Computed values

We ran GLLB-SC on PbCd5S2Se4 [Cm] (+0.75% uniaxial strain along [010]) (remark: doubtful) and found that its direction-averaged hole mass m_h (harmonic mean) is 1.054 m_0.

When B4Fe3Ni [Imm2, no. 44] is calculated with DFT (PBE), the net magnetic moment μ is 0.5 μB per atom.

We ran r2SCAN meta-GGA on Cd4S3Se [C2/m, no. 12] and found that its mean atomic volume is 21 A^3/atom.

When AsLi3 [P63/mmc, no. 194] (lattice parameters set to Li3Sb values) is calculated with DFT (PBE), the average nearest-neighbor distance ⟨d_NN⟩ is 2.729 Å and the mean distance between the arsenic site and the 11 closest atoms is 2.895 Å.

When B4N7Sc3 [Cm, no. 8] (at 2 GPa) is calculated with rVV10, the direction-averaged hole mass m_h (harmonic mean) is 0.946 m_0.

We ran MACE-MPA-0 (machine-learned potential) on MgO2Zn [R-3m, no. 166] (ε_biax = +2.4% in the (0001) plane, all other strains zero) and found that its elastic strain energy is 13.17 meV atom⁻¹ and its average in-plane normal stress (+ tensile, − compressive) is 8.398 GPa.

We ran HSE06+D3(BJ) on a sheet of As2Se3 and found that its EA is 4.1 eV.

When Pb3S2Se3TeZn3 [P31m, no. 157] is calculated with DFT (PBE) (remark: doubtful), the average high-frequency dielectric constant is 8.483 and the n_avg (long-wavelength limit, mean over directions) is 2.913.

When GaN3Sc2 [P-6m2, no. 187] (P3m1-ordered, unlike-pair fraction 33%) is calculated with r2SCAN meta-GGA, the E_form is -1.5 eV atom⁻¹.

When AuFeOTe [Cmme, no. 67] is calculated with r2SCAN meta-GGA (remark: doubtful: it includes the strain energy of another functional's geometry), the E_form is -0.4 eV atom⁻¹.

We ran DFT (PBE) on CrHfN3Ti [Imm2, no. 44] and found that its net magnetic moment μ is 0.3 μB per atom.

We ran DFT (PBE) on AgCo [P63/mmc, no. 194] (AFM stacking of FM (0001) layers) and found that its mean atomic volume is 15 A^3/atom.